Simulation summary

Compound; Symmetry; Theory; Result
MgMnPt2; P4/mmm; r2SCAN; E_form -0.81 eV per atom
Th₂CH₂; P3̄m1; r2SCAN; "reflectivity (450 nm) 29 %; reflectivity (550 nm) 35 %; reflectivity (633 nm) 45 %; reflectivity (650 nm) 47 %"
RbPdScCl6; P312; r2SCAN+rVV10; "Sc–Cl nearest-neighbor distance 2.49 Å; Pd–Cl nearest-neighbor distance 2.52 Å; Rb–Cl nearest-neighbor distance 3.23 Å"
Cs₃Bi₃SnS₈; R3̄m; r2SCAN+rVV10; "energy above the hull (EAH) 34 meV per atom; energy of cohesion 3.38 eV per atom; crystallographic density D_x 4.99 g cm⁻³; energy of formation including the spin-orbit interaction -0.776 eV per atom"
Mg₄Ga₁₅Al; P4/mmm; r2SCAN; "unscreened plasma energy of the conduction electrons 9.02 eV; smallest principal Drude plasma energy ħω_p 8.42 eV; lowest plasmon excitation energy 13.77 eV; −Re(ε)/Im(ε) at a wavelength of 633 nm 2.4; solar absorptance of an opaque sample 10 %; luminous transmittance of a 10 nm thick film 10 %"
BaPd₂Sb₂; P4/nmm; r2SCAN; "imaginary part of the interband dielectric function at 3 eV 8.4; imaginary part of the interband dielectric function at 5 eV 7.8"
C₁₂H₃₄Gd₂N₂O₂₆P₄; P1̄; r2SCAN+rVV10; "elastic modulus c11 50.3 GPa; elastic modulus c12 22.0 GPa; elastic modulus c13 25.7 GPa; elastic modulus c22 63.1 GPa; elastic modulus c23 18.3 GPa; elastic modulus c33 47.9 GPa"
Zr₁₀Si₇; P3̄1m; r2SCAN; "imaginary part of the interband dielectric function at 0.5 eV 74; imaginary part of the interband dielectric function at 0.75 eV 33; imaginary part of the interband dielectric function at 1 eV 28; imaginary part of the interband dielectric function at 1.25 eV 21; imaginary part of the interband dielectric function at 1.5 eV 22; imaginary part of the interband dielectric function at 2 eV 17"
Ca₂Ni₄GaGe₃; P4̄m2; r2SCAN; "Ni–Ge nearest-neighbor distance 2.37 Å; Ni–Ga nearest-neighbor distance 2.40 Å; Ca–Ni nearest-neighbor distance 3.11 Å"
Rb2SrCeBr8; P2/m; r2SCAN+rVV10; "mean Rb Bader volume 29.1 Å^3; mean Sr Bader volume 20.4 Å^3; mean Ce Bader volume 18.8 Å^3; mean Br Bader volume 43.9 Å^3"
Sc5HfAg4; P4/mmm; r2SCAN; "color coordinate L* 71; a* 7; colour coordinate b* -1; colour coordinate C* (CIELAB) 7"
Cs₃Sc₂As₃; P2₁/m; r2SCAN+rVV10; volume per atom 35.9 A^3/atom
Ni4GeSi3; P21/m; r2SCAN; "400–700 nm absorption cross section per volume of a sphere in water in the small-particle limit 14 μm²/μm³; 700–1350 nm absorption cross section per volume of a sphere in water in the small-particle limit 7.0 μm²/μm³"
RbMgGaF₆; Imma; r2SCAN; "n(Rb 4p) per atom summed over filled states 6.0; normalized first moment of the occupied Rb 4p projected density of states about the VBM -7.30 eV; n(Ga 4s) per atom summed over filled states 0.4; normalized first moment of the occupied Ga 4s projected density of states about the VBM -5.43 eV; n(Ga 4p) per atom summed over filled states 0.6; normalized first moment of the occupied Ga 4p projected density of states about the VBM -3.32 eV"
Hf₂Ir₃Zn₂; C2/m; r2SCAN; "imaginary part of the interband dielectric function at 0.5 eV 23; imaginary part of the interband dielectric function at 0.75 eV 26; imaginary part of the interband dielectric function at 1 eV 27; imaginary part of the interband dielectric function at 1.25 eV 20; imaginary part of the interband dielectric function at 1.5 eV 20; imaginary part of the interband dielectric function at 2 eV 21"
BaSrPt; P3m1; r2SCAN+rVV10; "mean Ba Bader volume 40.4 Å^3; mean Sr Bader volume 38.6 Å^3; mean Pt Bader volume 45.2 Å^3"
LiBi4Nb3O14; C2/c; r2SCAN; valence-band separation E_v1 − E_v2 0.00 eV
Mg₃Co₂Ga₇; C2/c; r2SCAN; calculated E_gap 0.00 eV
C₅H₁₀Cl₂CuN₄; P1̄; r2SCAN+rVV10; E_form -0.16 eV per atom
Ba₃Nb₂O₂(PO₄)₄; P1̄; r2SCAN; "EFG V_zz (Nb) 4.78 ×10²¹ V/m²; Nb quadrupolar asymmetry parameter η_Q 0.81; abs(C_Q) for Nb 37.0 MHz; frequency of the uppermost Nb NQR line 5.83 MHz"
BaZn₃P₃; Pm3̄n; r2SCAN; "intraband plasma frequency 3.63 eV; root-mean-square Fermi velocity 8.49 ×10⁵ m/s; resistivity–mean free path product (ρλ) 31.9 ×10⁻¹⁶ Ω m²"
Fe₄NiIr; P2₁/m; r2SCAN; volume per atom 12.2 A^3/atom
HfZnGa; P-6m2; r2SCAN; "modulus of elasticity in shear 85.8 GPa; Young's modulus 211 GPa; Poisson's ratio (μ) 0.23; crystallographic density D_x 10.5 g cm⁻³; hydrostatic bulk modulus 128 GPa; universal anisotropy index A^U 0.31"
Ca3ZnO4; Cmmm; r2SCAN; "c-axis hole effective mass 0.95 mₑ; effective mass of holes in the a direction 1.8 mₑ; hole effective mass along [010] 11 mₑ"